Calculated properties

[GLLB-SC] GeSi3O8 in P3, (0001) biaxial strain, ε = +2.4%: theoretical smallest direct gap = 8.172 eV